Calculated properties

We ran PET-MAD-S 1.6 (machine-learned potential) on K2TlAgH4 (Imm2) and found that its isotropic shear modulus μ (Hill approximation) is 17.09 GPa, its isotropic Young's modulus in the Voigt–Reuss–Hill (VRH) scheme is 41.00 GPa, its Γ-point frequency of the computational cell's topmost phonon branch is 1344 cm-1, its Poisson's ratio (Voigt–Reuss–Hill average) is 0.200, its vL (polycrystal) is 3.166 km/s and its polycrystalline transverse sound velocity is 1.940 km/s.
We ran PBEsol on Ag2SiTe3 (Imm2) and found that its isotropic shear modulus μ (Hill approximation) is 15.26 GPa, its isotropic Young's modulus in the Voigt–Reuss–Hill (VRH) scheme is 41.57 GPa, its Poisson's ratio (Voigt–Reuss–Hill average) is 0.362, its vL (polycrystal) is 3.462 km/s, its polycrystalline transverse sound velocity is 1.610 km/s and its elastic-constant Debye temperature TD is 174.8 K.
We ran EAM (force field) on Au7Ag6 (R-3m) and found that its isotropic shear modulus μ (Hill approximation) is 23.00 GPa, its isotropic Young's modulus in the Voigt–Reuss–Hill (VRH) scheme is 64.97 GPa, its elastic stiffness c11 is 169.0 GPa, its elastic stiffness c12 is 110.1 GPa, its elastic stiffness c13 is 93.51 GPa and its elastic stiffness c33 is 182.8 GPa.
When CuSnBi (F-43m) is calculated with PBEsol, the isotropic shear modulus μ (Hill approximation) is 14.38 GPa, the isotropic Young's modulus in the Voigt–Reuss–Hill (VRH) scheme is 40.37 GPa, the elastic stiffness c11 is 132.7 GPa, the elastic stiffness c12 is 38.52 GPa, the elastic stiffness c44 is 4.58 GPa and the Poisson's ratio (Voigt–Reuss–Hill average) is 0.404.
We ran PET-OMat-S (machine-learned potential) on MgZr3Sc3Sn (Pm) and found that its isotropic shear modulus μ (Hill approximation) is 40.06 GPa, its isotropic Young's modulus in the Voigt–Reuss–Hill (VRH) scheme is 101.5 GPa, its Γ-point frequency of the computational cell's topmost phonon branch is 251.0 cm-1, its alloy formation enthalpy from the P-6m2 parent compounds MgZr6Sn and MgSc6Sn is 16.55 meV per atom, its Poisson's ratio (Voigt–Reuss–Hill average) is 0.267 and its vL (polycrystal) is 5.002 km/s.
When CaZr2TeO8 (Cmmm) is calculated with MACE-MPA-0 (machine-learned potential), the isotropic shear modulus μ (Hill approximation) is 70.76 GPa, the isotropic Young's modulus in the Voigt–Reuss–Hill (VRH) scheme is 184.1 GPa and the Poisson's ratio (Voigt–Reuss–Hill average) is 0.300.
When CaPdP (Pmc2_1) is calculated with PBEsol, the isotropic shear modulus μ (Hill approximation) is 44.77 GPa, the isotropic Young's modulus in the Voigt–Reuss–Hill (VRH) scheme is 115.3 GPa, the Poisson's ratio (Voigt–Reuss–Hill average) is 0.288, the vL (polycrystal) is 5.438 km/s, the polycrystalline transverse sound velocity is 2.968 km/s and the elastic-constant Debye temperature TD is 367.2 K.
We ran SevenNet-0 (machine-learned potential) on Y2C3N6 (C2/m) and found that its isotropic shear modulus μ (Hill approximation) is 37.49 GPa, its isotropic Young's modulus in the Voigt–Reuss–Hill (VRH) scheme is 100.5 GPa and its Poisson's ratio (Voigt–Reuss–Hill average) is 0.340.